silicon (Si), Te_Si, lowest-energy configuration for each charge state by HSE06 hybrid DFT -> one third of the trace of the isotropic elastic dipole tensor, Tr(P)/3, in the +2 charge state with the Fermi energy at the valence-band edge (positive if the defect expands the lattice) 8.2 eV